Calculations on an O atom (bonded to 1 In, 1 Ga and 2 Zn; 2.90 Å from the defect) at interstitial H (charge -1; as a hydroxyl; nearest metals Ga at 2.4 Å, Ga at 2.5 Å, Zn at 2.5 Å, Ga at 2.6 Å and In at 2.7 Å) in amorphous InGaZnO4 generated with a cooling rate of 3 K/ps with LAK on r²SCAN geometries (remark: such values missed their lab check; a learned potential made the glass; metals trap two of the electrons, and in HSE06 such forms are almost never as stable as charge +1; includes a lasting rearrangement of the glass) yield a NQCC C_Q for ¹⁷O of -3.57 MHz.